GGA-PBEsol predicts that the MnPrGe(100) surface (P4/nmm) (8.0 Å thick layer) has an avg. NN distance rNN of 2.387 angstrom, a distance between the top and bottom atomic planes of the slab of 6.299 angstrom and a shortest nearest-neighbor distance of 2.097 angstrom.
r²SCAN predicts that TiP (titanium phosphide) (I41md) has a magnetic moment of 0.4 Bohr magnetons per atom.
r²SCAN predicts that a neutral Sn-on-Ge antisite (next to 1 Si and 3 Sn) in SnSi2Ge3 (P21) (24-atom cell, from the pure elements) has a defect formation energy of 0.6 eV.
TM predicts that a neutral Fe interstitial in YFePdSi2 (I-4m2) (25-atom cell, from the pure elements) (remark: doubtful: it includes the strain energy of another functional's geometry) has a defect formation energy of 2.7 eV.
HSE predicts that the (0001) surface of Fe3Ni (R-3m) (4.0 Å film) has a N(E) within ~0.2 eV of EF of 0.301 states/eV per atom, a spin polarization ratio near the Fermi energy of -28.24 % and a largest on-site spin moment of 3.190 Bohr magnetons.
r²SCAN gives Al3Cu2CoZrLi2 (Amm2) a V/N of 15 Å³/atom.
HSE gives Fr2Sb2As (Fmmm) a calculated density of 5.116 g/cm³, an avg. NN distance rNN of 3.156 angstrom, a lattice constant a of 10.20 angstrom, a cell length b of 11.32 angstrom, a cell length c of 17.20 angstrom and a Sb–neighbour distance averaged over the 2 closest atoms of 2.671 angstrom.
HSE predicts that the Sc5Y2N7(001) surface (C2/m) (14.3 Å thick layer) has a calculated Eg^dir of 1.451 eV.
TASK predicts that Bi2Ni4Zr3Sb2 (Fmm2) has a calculated widest DOS gap near the Fermi level EF of 0.683 eV and a calculated occupied-unoccupied gap of 0.683 eV.
r²SCAN gives BaCa3Zn2N2Sb2 (Pm) a V/N of 24 Å³/atom.
r²SCAN predicts that Cl substituting for Br (site 1 of 3) in KTl4Br5 (Immm) (1 in 15) has a lattice constant a of 4.696 angstrom, a cell length b of 6.648 angstrom, a cell length c of 23.57 angstrom, an average distance from the dopant site to its 6 nearest neighbors of 3.245 angstrom and a ΔV_atom/V_atom of -0.726 %.
GGA-PBEsol gives the bcc vanadium(11-20) surface (10.7 Å thick layer) a N(E) within ~0.2 eV of EF of 1.618 states/eV per atom.
SevenNet-0 (machine-learned potential) gives Sc3Rh2Cu (P2/m) a V/N of 17 Å³/atom.
HISS predicts that a neutral vacant tellurium site (VTe) in Ag2SrTe2 (P-3m1) (45-atom supercell) has a calculated widest DOS gap near the Fermi level EF of 2.298 eV and a calculated occupied-unoccupied gap of 2.298 eV.
GGA-PBEsol predicts that Ag2ScO4 (I41/a) has a V/N of 11 Å³/atom.
PET-MAD-S 1.6 (machine-learned potential) predicts that the ZnHgCd3S5(11-20) surface (R3m) (4.1 Å thick layer) has a surface energy of 0.3 J/m^2.